{"formula": "LaIrGa2", "sg": "Cmcm, No. 63", "xc": "PET-OMat-S (machine-learned potential)", "incompressibility [GPa]": 88}
{"formula": "Li6AsSb", "sg": "P-6m2, No. 187", "xc": "PBEsol", "incompressibility [GPa]": 32}
{"formula": "WRuCoAl", "sg": "Pmmm, No. 47", "xc": "PET-OMat-S (machine-learned potential)", "incompressibility [GPa]": 230}
{"formula": "BaFeRhO6", "sg": "P312, No. 149", "xc": "MACE-MPA-0 (machine-learned potential)", "incompressibility [GPa]": 67}
{"formula": "Cs5AuO2Se", "sg": "P4/mmm", "xc": "MACE-MPA-0 (machine-learned potential)", "incompressibility [GPa]": 17}
{"formula": "K2CuAuC4", "sg": "P4/mmm, No. 123", "xc": "PET-MAD-S 1.6+D3(BJ) (machine-learned potential)", "incompressibility [GPa]": 37}
{"formula": "CrRh6Pt", "sg": "P4/mmm, No. 123", "xc": "SevenNet-l3i5 (machine-learned potential)", "incompressibility [GPa]": 258}
{"formula": "AlTeS", "sg": "P21/c, No. 14", "xc": "PET-OMAD-S (machine-learned potential)", "incompressibility [GPa]": 51}
{"formula": "ScMo2AlIn3", "sg": "Cm, No. 8", "xc": "PET-OMat-S (machine-learned potential)", "incompressibility [GPa]": 113}
{"formula": "SrLa2SnO6", "sg": "R-3, No. 148", "xc": "r2SCAN", "incompressibility [GPa]": 99}
{"formula": "Cs2SnCl5Br", "sg": "I4mm, No. 107", "case": "cell parameters taken from Cs2GeCl5Br", "xc": "PET-MAD-S 1.6 (machine-learned potential)", "incompressibility [GPa]": 15}
{"formula": "Pd2Ge3", "sg": "P63/mmc, No. 194", "xc": "PBEsol", "incompressibility [GPa]": 121}
{"formula": "Co2AlGe", "sg": "Fm-3m, No. 225", "xc": "PBEsol", "incompressibility [GPa]": 199}
{"formula": "MgNi8", "sg": "I4/mmm", "xc": "MACE-MPA-0 (machine-learned potential)", "incompressibility [GPa]": 160}
{"formula": "Ti3Ru2Al", "sg": "P4/mmm, No. 123", "xc": "PBEsol", "incompressibility [GPa]": 179}
{"formula": "ZrCoNiCu", "sg": "Pmmm, No. 47", "xc": "PBEsol", "incompressibility [GPa]": 183}